Task: estimate the RPBE on r2SCAN+rVV10 geometries result for a ferroelectric Pca2_1 Hf₀.₅Zr₀.₅O₂(001) film sandwiched between Mo(110) electrodes under short-circuit conditions (8 cation planes thick, ordered alloy, bcc Mo strained to fit the film, abrupt single-domain model, polarization counted from cubic fluorite, with Sc in place of all the outermost cations and 1/2 O removed for each outermost cation at its top interface) (remark: not checked against measurements).
Answer: difference between the polarities in the two interfaces' mean electron barrier (polarized up minus down) -0.82 eV and energy difference between the polarities (polarized up minus down) -0.41 J/m²

Task: estimate the RPBE on r2SCAN+rVV10 geometries result for a shorted capacitor of wurtzite Al0.67Sc0.33N (0001) on Pt(111) and under Ti(0001) (8 cation planes thick, ordered alloy with zigzag chains of the rarer cation, fcc Pt and hcp Ti strained to fit the film, single domain) (remark: not checked against measurements; an electrode reconstructed; an interface reacted).
Answer: difference between the polarities in the two interfaces' mean electron barrier (polarized up minus down) -0.50 eV and energy difference between the polarities (polarized up minus down) 2.66 J/m²

Q: What does TASK on r2SCAN+rVV10 geometries give for a slab of Pca2_1 Hf₀.₅Zr₀.₅O₂(001) in contact on both sides with the Si face of short-circuited CoSi₂(001) electrodes (8 cation planes thick, ordered alloy, fluorite-type CoSi2 strained to fit the film, abrupt single-domain model, polarization counted from cubic fluorite, with 1/2 N added for each outermost cation at its top interface) (remark: not checked against measurements; the electrode is strained by up to 5.1%)?
A: The difference between the polarities in the two interfaces' mean electron barrier (polarized up minus down) is -0.13 eV.

Q: What does TASK on r2SCAN+rVV10 geometries give for wurtzite Al₀.₆₇Sc₀.₃₃N(0001) sandwiched between short-circuited Ru(0001) electrodes (8 cation planes thick, ordered alloy with zigzag chains of the rarer cation, hcp Ru strained to fit the film, abrupt single-domain model, with 1 N added for each outermost cation at its top interface) (remark: not checked against measurements)?
A: The difference between the polarities in the two interfaces' mean electron barrier (polarized up minus down) is -0.33 eV.

Q: What does PBEsol on r2SCAN+rVV10 geometries give for a capacitor at V = 0 (film: wurtzite Al₀.₆₇Sc₀.₃₃N (0001), both electrodes: TiN (111) with Ti termination) (8 cation planes thick, ordered alloy with zigzag chains of the rarer cation, rock-salt TiN strained to fit the film, abrupt single-domain model, with 1/3 N removed and 1/3 O added for each outermost cation at its top interface) (remark: not checked against measurements; the electrode is strained by up to 5.6%; a band edge may be pinned at the Fermi level)?
A: The difference between the polarities in the two interfaces' mean electron barrier (polarized up minus down) is -0.34 eV.

Q: What does LDA on r2SCAN+rVV10 geometries give for a shorted capacitor of polar (Pca21) Hf0.5Zr0.5O2 (111) between Ir(111) electrodes (6 cation planes thick, ordered alloy, fcc Ir strained to fit the film, abrupt single-domain model, polarization counted from cubic fluorite, with 1 O added for each outermost cation at its top interface) (remark: not checked against measurements)?
A: The difference between the polarities in the two interfaces' mean electron barrier (polarized up minus down) is -0.10 eV and the energy difference between the polarities (polarized up minus down) is -1.14 J/m².

Q: What does LDA on r2SCAN+rVV10 geometries give for a zero-bias junction of FE Hf₀.₅Zr₀.₅O₂(001) (Pca2_1) with Ti-terminated TiN(111) on both sides (8 cation planes thick, ordered alloy, rock-salt TiN strained to fit the film, single domain, polarization counted from cubic fluorite, with Al in place of all the outermost cations and 1/2 O removed for each outermost cation at its top interface) (remark: not checked against measurements; an interface reacted)?
A: The difference between the polarities in the two interfaces' mean electron barrier (polarized up minus down) is -0.22 eV and the energy difference between the polarities (polarized up minus down) is -0.43 J/m².

Q: What does TASK on r2SCAN+rVV10 geometries give for a shorted capacitor of polar (Pca21) Hf0.5Zr0.5O2 (111) between Ru(0001) electrodes (6 cation planes thick, ordered alloy, hcp Ru strained to fit the film, abrupt single-domain model, polarization counted from cubic fluorite, with Zr in place of all the outermost cations at its top interface) (remark: not checked against measurements)?
A: The difference between the polarities in the two interfaces' mean electron barrier (polarized up minus down) is 0.04 eV.

Task: estimate the PBEsol on r2SCAN+rVV10 geometries result for a ferroelectric Pca2_1 HfO₂(001) film sandwiched between W(110) electrodes under short-circuit conditions (8 cation planes thick, bcc W strained to fit the film, abrupt single-domain model, polarization counted from cubic fluorite, with 1 O removed for each outermost cation at its top interface) (remark: not checked against measurements).
Answer: difference between the polarities in the two interfaces' mean electron barrier (polarized up minus down) -0.77 eV and energy difference between the polarities (polarized up minus down) 0.49 J/m²